Simulation summary

We ran r2SCAN+SOC on rhombohedral thallium zinc tin bromide Tl2ZnSnBr6 (R-3, #148) and found that its VB spin splitting is 0.00 meV, its spin-splitting parameter α of the valence band is 0.00 eV Å, its spin splitting of the conduction band is 0.00 meV and its k-linear conduction-band spin-splitting coefficient is 0.00 eV Å.

When triclinic C10H9O3N2Cl·H2O (P1, #1) is calculated with r2SCAN+SOC, the VB spin splitting is 0.00 meV and the spin splitting of the conduction band is 0.00 meV.

We ran r2SCAN+SOC on rhombohedral lead sesquioxide (R-3, #148) and found that its VB spin splitting is 0.00 meV, its spin-splitting parameter α of the valence band is 0.00 eV Å, its spin splitting of the conduction band is 0.00 meV and its k-linear conduction-band spin-splitting coefficient is 0.00 eV Å.

When monoclinic C8H15Cl3N2O4 (P2_1, #4) is calculated with r2SCAN+SOC, the VB spin splitting is 9 meV and the spin splitting of the conduction band is 8 meV.

We ran r2SCAN+SOC on rhombohedral PbGeTe2 (R-3m, #166) and found that its VB spin splitting is 0.00 meV, its spin-splitting parameter α of the valence band is 0.00 eV Å, its spin splitting of the conduction band is 0.00 meV and its k-linear conduction-band spin-splitting coefficient is 0.00 eV Å.

When rhombohedral gallium aluminum oxide GaAlO3 (R32, #155) is calculated with r2SCAN+SOC, the VB spin splitting is 10 meV and the spin splitting of the conduction band is 0.00 meV.

When cubic sodium iridium cadmium hydride NaIrCdH6 (F-43m, #216) is calculated with r2SCAN+SOC, the VB spin splitting is 15 meV and the spin splitting of the conduction band is 0.00 meV.

When Li2SrAsH (Cmcm) is calculated with r2SCAN+SOC, the VB spin splitting is 0.00 meV, the spin-splitting parameter α of the valence band is 0.00 eV Å, the spin splitting of the conduction band is 0.00 meV and the k-linear conduction-band spin-splitting coefficient is 0.00 eV Å.